Computed values

compound	space group	case	functional	result	experiment
K8SrCaW4ReO20(AsO4)	P1, no. 1	no spin	HSE06 hybrid DFT	calculated min. direct gap 4.01 eV; ρ 3.89 g cm⁻³	-
lithium indium ditelluride (LiInTe2)	Pna21, no. 33	-	HSE06 hybrid DFT	calculated min. direct gap 2.35 eV	LiInTe2 (tetragonal, I-42d): band gap 1.5 eV (direct)
AcFeO3	Imma	-	HSE06 hybrid DFT	calculated min. direct gap 3.75 eV	-
Bi4TeS5	Pmn21	-	r2SCAN+rVV10	calculated min. direct gap 1.17 eV	-
C28H26O4N8S14	P-1, no. 2	-	HSE06+D3	calculated min. direct gap 2.32 eV; ρ 1.63 g cm⁻³; decomposition energy ΔEd (compound minus competing phases) 316 meV atom⁻¹	-
NiCoScF7	Cc, no. 9	-	r2SCAN+U	calculated min. direct gap 4.02 eV	-
CaY2O4	Fd-3m, no. 227	-	HSE06 hybrid DFT	calculated min. direct gap 5.92 eV; calculated electronic band gap Eg with SOC included 5.80 eV	-
SrSbS2F	Pnma, no. 62	-	HSE06+D3	calculated min. direct gap 0.73 eV; ρ 4.70 g cm⁻³; decomposition energy ΔEd (compound minus competing phases) 7 meV atom⁻¹	-
ordered Cs0.5Li0.5Cl	P3121, no. 152	-	PBE0	calculated min. direct gap 7.23 eV; ρ 2.70 g cm⁻³; decomposition energy ΔEd (compound minus competing phases) -3 meV atom⁻¹	-
K3Na(SeS)(CO3)	P1, no. 1	-	HSE06 hybrid DFT	calculated min. direct gap 2.92 eV; calculated electronic band gap Eg with SOC included 2.86 eV	-
phosphorus(V) sulfide (P2S5)	C2, no. 5	-	rVV10	calculated min. direct gap 1.99 eV	-
Ba2ReO4	I4/mmm	-	HSE06 hybrid DFT	calculated min. direct gap 2.67 eV; ρ 8.04 g cm⁻³	-
KTcPO5	C2, no. 5	-	HSE06 hybrid DFT	calculated min. direct gap 2.84 eV; ρ 3.91 g cm⁻³; decomposition energy ΔEd (compound minus competing phases) 80 meV atom⁻¹	-
Cd2BeO3	P21, no. 4	-	r2SCAN meta-GGA	calculated min. direct gap 1.10 eV	-
NaTcPO5	P321	-	HSE06 hybrid DFT	calculated min. direct gap 3.05 eV; ρ 3.67 g cm⁻³; decomposition energy ΔEd (compound minus competing phases) 78 meV atom⁻¹	-
yttrium cyanamide (Y2(CN2)3)	R-3c, no. 167	-	HSE06 hybrid DFT	calculated min. direct gap 5.31 eV	-